Computed values

Ti2N [P4_2/mnm], anti-rutile-type structure, in tension along [001], other stresses relaxed by r²SCAN → distance between the Ti-N neighbours that the load stretches most (at 27.5% tensile strain) 2.370 Å, distance between the Ti-N neighbours that the load stretches most (at 30% tensile strain) 2.398 Å, distance between the Ti-N neighbours that the load stretches most (at 32.5% tensile strain) 2.426 Å, distance between the Ti-N neighbours that the load stretches most (at 35% tensile strain) 2.456 Å
Mg adatom on Ti(0001) by transition-state theory on RPBE with PBEsol's prefactor (remark: the same calculation in r2SCAN+rVV10 missed its lab check on barriers; only a scale, as the barrier is under 3 kT) → rate per path of hopping in the easiest direction (25 °C) 7.7e+10 s⁻¹, rate per path of hopping in the easiest direction (100 °C) 1.2e+11 s⁻¹, rate per path of hopping in the easiest direction (250 °C) 2.1e+11 s⁻¹, rate per path of hopping in the easiest direction (400 °C) 2.9e+11 s⁻¹
the reaction Zr(CH3)Cl3* + H* → ZrCl3* + CH4* on Al-terminated D023-ZrAl3(110) by harmonic transition-state theory on rev-vdW-DF2 (remark: this method missed its lab check on barriers) → log10 of the forward rate constant in s⁻¹ (200 °C, per site at unit coverages) 3.0, log10 of the forward rate constant in s⁻¹ (300 °C, per site at unit coverages) 4.8, log10 of the forward rate constant in s⁻¹ (400 °C, per site at unit coverages) 6.1, log10 of the backward rate constant in s⁻¹ (300 °C, per site at unit coverages) 5.3
interstitial N2 in a-InGaZnO4 (cooling rate 3 K/ps) by DD-PBE0 (remark: a learned potential made the glass; not checked against measurements; a lower hop is often missed; one hop doesn't show how mobile it is) → standard deviation over sites beside voids of the lowest single-hop barrier (charge 0, N2 moves to another place) 0.69 eV
SiMe3(NMe2) adsorbed on α-cristobalite SiO2(101) with 4.9 OCH3 per nm², coverage 0.61 per nm², reacted: split into SiC3H9 (on O) and C3H9N (with CH3 from the surface, unbound), 1 Si-N bond opened by RPBE-D3//r2SCAN+rVV10 (remark: not checked against measurements; other products may be lower) → reactive adsorption energy from the gas (negative if exothermic) -1.63 eV
OH/H2O-terminated GaN(0001) (3:1, one adsorbate on each top Ga atom), Cl atom (in Cl5Si2; bonded to Si; one of 5 alike) of the adsorbed product of the step O-H* + Si2Cl6 → O-Si(SiCl3)Cl2* + HCl (SiCl3 = trichlorosilyl), adsorption density 0.95 nm⁻² by r2SCAN+rVV10 (remark: the slab has an unscreened polarization field; the surface is metastable, as it has a lower form; the product may have lower forms) → bond length Cl-Si 2.04 Å, height above the adsorbate-free surface's top heavy atom 2.7 Å
Rh(acac)3* → Rh(CH3C(O)CHC(CH2)O)(acac)2* + H* step on rhodium (111) bearing 3.2 adsorbed C2H5 per nm², 1.57 nm² cell, acac: acetylacetonate by r2SCAN+rVV10//rev-vdW-DF2 (remark: the same calculation in rev-vdW-DF2 missed its lab check on clean surfaces' barriers; the slab's lower magnetic state isn't used) → activation barrier from the adsorbed reactant 0.46 eV, energy of the transition state less that on the clean surface, both relative to the gas 0.91 eV
Mo2C [Pbcn], ζ-Fe2N structure type, a < c < b setting, uniaxial tensile stress along [100] with all other stress components relaxed to zero by r²SCAN → transverse strain (along [010], at 1% tensile strain) -0.3 %, transverse strain (along [010], at 2.5% tensile strain) -0.8 %, transverse strain (along [010], at 5% tensile strain) -1.5 %, transverse strain (along [010], at 7.5% tensile strain) -2.3 %, transverse strain (along [010], at 10% tensile strain) -3.0 %, transverse strain (along [010], at 12.5% tensile strain) -3.7 %